First-principles data

| compound | case | method | remark | quadrupole coupling C_Q of ¹⁷O [MHz] | field-gradient asymmetry η |
|---|---|---|---|---|---|
| amorphous InGaZnO₄ (a-InGaZnO₄) | O atom (of a hydroxyl; neighbours Zn at 1.98 Å (which has 5 O), Zn at 2.14 Å (5 O), In at 2.36 Å (6 O); H at 0.967 Å; 0.97 Å from the defect) at interstitial H (charge -1; as a hydroxyl; nearest metals Zn at 2.5 Å, Zn at 2.5 Å, Ga at 2.7 Å, In at 2.9 Å and Ga at 3.0 Å) | LAK on r²SCAN geometries | such values missed their lab check; a learned potential made the glass; it may ionize in a larger cell; metals trap two of the electrons, and in HSE06 such forms are almost never as stable as charge +1 | -6.74 | 0.23 |